Calculated properties

formula; symmetry; case; method; remark; result
reactant complex of the gas-phase abstraction Ru(EtCp)(dmpd) + F → Ru(CH3C(CH2)CHC(CH2)CH2)(EtCp) + HF; -; "doublet; dmpd: 2,4-dimethylpentadienyl"; ωB97X-D3(BJ); -; "d(C–H) for the bond broken by the reaction 1.10 Å; bond order (Mayer) of the C–H bond broken on going from reactants to products 0.94; d(F–H) for the bond formed by the reaction 2.24 Å; Mayer bond order of the new F–H bond made by the reaction 0.00"
rhodium; Fm3̄m; fully relaxed (001)[110] shear deformation; DFT (r2SCAN); -; ρv² of the slowest elastic wave under 10.5% shear strain 66.0 GPa
clean β-Ga₂O₃(010); -; ordered monolayer of the carboxylic acid C9H18O2 (R-COOH → RCOO* + H*, R = octyl, H* on a surface anion), 1.46 × 10¹⁴ molecules/cm², 1 per cell; r²SCAN+rVV10 on rev-vdW-DF2 geometries; "not checked against measurements; the uncoated surface has a lower, rebuilt form"; reaction energy per molecule relative to the uncoated surface and gas-phase molecules (negative = favorable) -4.27 eV
monoclinic ZrO2; P21/c; Cl on O's site next to Y on Zr's site, charge +1, spin 1/2, on the O site with 3 Zr at a mean 2.09 Å, about C1 symmetry, nucleus: O with 3 Zr at 2.04 to 2.18 Å, 2.65 Å from the atom with the most spin; hybrid DFT (HSE06); this charge is never the stable one; "smallest-magnitude principal value of the ¹⁷O hyperfine tensor -0.20 MHz; ¹⁷O HFC principal value Aii (second largest in magnitude) -0.48 MHz; ¹⁷O A-tensor eigenvalue of largest magnitude -24.9 MHz; core correction A1c to the ¹⁷O Fermi-contact hyperfine coupling 6.82 MHz"